Computed values

Calculations on La2MgIr2 (P4/mbm) with r2SCAN yield a g(EF) of 0.16 per eV per atom. With r2SCAN, we obtain for tetragonal Nb₂VSn (P4₂/mmc) a g(EF) of 1.31 per eV per atom.